{"compound": "orthorhombic Hf₂Zn₃Al₃ intermetallic", "space_group": "Pmmm", "system": "nickel on the zinc site (Ni_Zn) (next to 4 Al, 4 Hf and 4 Zn), 1 in 12", "method": "DFT-r2SCAN", "ΔE_sub [eV]": 0.1}
{"compound": "O1-NiO₂", "system": "indium on the nickel site (In_Ni), 1 in 9", "method": "rVV10", "ΔE_sub [eV]": 0.7}
{"compound": "orthorhombic La₇Pt₂Te₂ (lanthanum platinum telluride)", "space_group": "Imm2", "system": "strontium on the lanthanum site (Sr_La) (3-fold site), 1 in 21", "method": "vdW-DF", "remark": "doubtful: it includes the strain energy of another functional's geometry", "ΔE_sub [eV]": -0.1}
{"compound": "monoclinic ordered InAs₀.₃₇₅Sb₀.₆₂₅", "space_group": "Cm", "system": "sulfur on the arsenic site (S_As) (site 2 of 3), 1 in 9", "method": "DFT-PBEsol", "remark": "doubtful", "ΔE_sub [eV]": -0.3}